When the reaction CH4* → CH3* + H* on Ru(0001) precovered with 13.8 CH per nm² (1.02 nm² cell) is calculated with r²SCAN+rVV10//rev-vdW-DF2 (remark: not checked against measurements), the energy change of the surface reaction, each species adsorbed on its own is 1.55 eV.